Simulation summary

unsupported 8-cation-layer ZrO2 (101) slab cleaved from the tetragonal P42/nmc phase, bare slab, Miller indices for a 3.6 × 3.6 × 5.2 Å cell by one-shot HSE06 on r²SCAN+rVV10 orbitals and geometries (remark: not checked against measurements) => surface energy γ (mean of both faces) 1.16 J/m^2, E_rel (reference: bulk monoclinic P21/c) 302.5 meV per cation, E(parent bulk) − E(monoclinic P21/c bulk) 96.6 meV per cation
substrate-free Hf0.5Zr0.5O2 film with a thickness of 6 cation layers, cut parallel to the (001) plane of the polar Pca21 crystal, spontaneous polarization along c, Hf/Zr/Hf/Zr plane sequence, 1 OH⁻/26 Å² added to the + face, 1 H⁺/26 Å² to the − face by PBEsol on r²SCAN+rVV10 geometries (remark: not checked against measurements) => surface energy γ (mean of both faces, relative to the crystal and free H2O at 0 K) 1.19 J/m^2, energy with respect to the bulk monoclinic (P21/c) phase and isolated H2O at 0 K 384.2 meV per cation, E(parent bulk) − E(monoclinic P21/c bulk) 55.8 meV per cation
freestanding HfO2 membrane with (011) faces and 5 cation layers, derived from the centrosymmetric Pbcn polymorph, bare slab, Miller indices for a 4.9 × 5.7 × 5.2 Å cell by LDA on r²SCAN+rVV10 geometries (remark: not checked against measurements; it may have no barrier to the lower form; only metastable) => surface energy γ (mean of both faces) 1.99 J/m^2, E_rel (reference: bulk monoclinic P21/c) 1124.8 meV per cation, magnitude of the vacuum-level step across the film 0.01 eV